First-principles data

Formula; System; Functional; Bader charge of the Te atom (in the top atomic layer) [e]; Bader charge of the Te atom (in the second atomic layer) [e]; Bader charge of the Te atom (in the third atomic layer) [e]; Bader charge of the Te atom (in the fourth atomic layer) [e]; Bader charge of the Te atom (in the sixth atomic layer) [e]
clean (110) face of GaP; neutral Te atom on P's site, 1.25 nm² cell; r2SCAN+rVV10; -0.50; -0.54; -0.58; -0.56; -0.56